DFT results

PW91 predicts that As2 Ga1 In1 (space group No. 123) has an average DOS within approximately ±0.2 eV of the Fermi level of 0.397 states/eV per atom and a mean Fermi speed of 8.491 10⁵ m/s.

WC predicts that Ge1 Pt4 Si1 (space group No. 12) (at 3 GPa) has an average DOS within approximately ±0.2 eV of the Fermi level of 0.247 states/eV per atom.

revPBE predicts that Cu3 Ni2 Rh3 (space group No. 166) has an average DOS within approximately ±0.2 eV of the Fermi level of 1.386 states/eV per atom, a spin polarization near E$_{F}$ of -30.68 % and a largest on-site spin moment of 0.506 μB.

PBEsol predicts that B4 Fe3 Mn1 (space group No. 6) has an average DOS within approximately ±0.2 eV of the Fermi level of 0.611 states/eV per atom, a spin polarization near E$_{F}$ of -68.59 % and a largest on-site spin moment of 1.589 μB.

r2SCAN gives Ge1 N2 Ti1 (space group No. 166) (on the lattice of SnTiN2) (remark: doubtful) an average DOS within approximately ±0.2 eV of the Fermi level of 0.086 states/eV per atom.

LDA predicts that 1T-TaS$_{2}$ (+1% uniaxial strain along [1-100], other dimensions held) has an average DOS within approximately ±0.2 eV of the Fermi level of 0.489 states/eV per atom, a mean Fermi speed of 5.388 10⁵ m/s, an energy relative to the unstrained structure of 1.196 meV per atom and a σ$_{uniaxial}$ (tensile > 0) of 1.869 GPa.

LAK gives In1 S4 Sb1 (space group No. 65) (at 8 GPa) (remark: doubtful) an average DOS within approximately ±0.2 eV of the Fermi level of 0.084 states/eV per atom.

PBE gives Bi2 P2 Te3 (space group No. 166) (remark: doubtful) an average DOS within approximately ±0.2 eV of the Fermi level of 0.161 states/eV per atom.

LDA predicts that Cu1 Ga1 Se2 (space group No. 123) has an average DOS within approximately ±0.2 eV of the Fermi level of 0.393 states/eV per atom and a mean Fermi speed of 7.663 10⁵ m/s.

rev-vdW-DF2 gives In1 La1 Pt4 (space group No. 216) (+1% biaxial strain in the (001) plane) an average DOS within approximately ±0.2 eV of the Fermi level of 0.464 states/eV per atom.

PBE predicts that Cu1 In1 (space group No. 166) (at 5 GPa) has an average DOS within approximately ±0.2 eV of the Fermi level of 0.357 states/eV per atom and a mean Fermi speed of 12.06 10⁵ m/s.

optB86b-vdW predicts that Si1 Sn1 (space group No. 15) has an average DOS within approximately ±0.2 eV of the Fermi level of 0.243 states/eV per atom.

PBEsol gives Si2CGe (space group P-4m2) (+2% uniaxial strain along [110], other dimensions held) (remark: doubtful) an average DOS within approximately ±0.2 eV of the Fermi level of 0.100 states/eV per atom.

revPBE predicts that Al1 Ni1 Ru2 (space group No. 225) (at 8 GPa) has an average DOS within approximately ±0.2 eV of the Fermi level of 1.088 states/eV per atom and a mean Fermi speed of 2.822 10⁵ m/s.

PBEsol predicts that Al1 Co2 Ga1 (space group No. 123) (+0.8% biaxial strain in the (100) plane) has an average DOS within approximately ±0.2 eV of the Fermi level of 0.518 states/eV per atom, a mean Fermi speed of 2.612 10⁵ m/s, an energy relative to the unstrained structure of 1.214 meV per atom and a direction-averaged in-plane stress σ$_{ip}$ (positive for tension) of 2.031 GPa.

SCAN gives Ru3 Si2 Y1 (space group No. 191) an average DOS within approximately ±0.2 eV of the Fermi level of 0.865 states/eV per atom.